Within r2SCAN, TiZnZr (I4mm) (on the lattice of ZrTiAg) (remark: without LO-TO splitting) is found to have a highest zone-center phonon frequency of 224 cm⁻¹.
Ga3InP2Sb2 (P3m1) (+3% biaxial strain in the (0001) plane) was studied in rMS-RPBEl, where its density of states within about 0.2 eV of the Fermi level equals 0.043 states/eV per atom.
Within r2SCAN, N2OTaY (Pmc2_1) is found to have a formation energy of -2.20 eV per atom.
AuCuRb2Se2 (C2/m) (-1% uniaxial strain along [001]) was studied in r2SCAN, where its lattice constant a equals 15.33 Å, its lattice constant b equals 5.138 Å, its lattice constant c equals 5.209 Å, its density equals 4.772 g/cm³, its mean distance to the nearest neighbour equals 2.708 Å and its shortest distance from Rb to its first shell of neighbours equals 3.471 Å.
Within vdW-DF-cx, Cd2YPO6 (R-3) is found to have a hole mass (harmonic mean over directions) of 3.242 m_e.
K3S4Ta (I-43m) was studied in HSE06, where its lowest optical phonon at the zone centre (negative if imaginary) equals 44.85 cm⁻¹.
Within M06-SX, SC16 gallium monoarsenide (Pa-3) is found to have a computed band gap of 0.17 eV. Experimentally, GaAs (phase not stated) has a band gap of 1.43 eV (near room temperature).
Within WC, AlBaZn2 (Fm-3m) is found to have a volume of 22.7 Å³ per atom.
Mn2CoIn (P4mm) was studied in HSE06 (remark: doubtful: it relaxed to a cell whose proportions differ from the given one's by over 8%; without LO-TO splitting), where its highest zone-center phonon frequency equals 234 cm⁻¹.
TiAg3 (P63/mmc) was studied in r2SCAN, where its density of states within about 0.2 eV of the Fermi level equals 0.719 states/eV per atom, its spin polarisation near the Fermi level equals 38.43 % and its largest spin moment on one atom equals 1.248 μB.
CaO3 (Aea2) was studied in AK13, where its mean electronic relative permittivity equals 2.740 and its long-wavelength refractive index (mean over directions) equals 1.655.
LaO6Ra2Sb (R-3) (-0.75% uniaxial strain along [11-20]) was studied in PBEsol, where its mean electronic relative permittivity equals 4.475 and its long-wavelength refractive index (mean over directions) equals 2.115.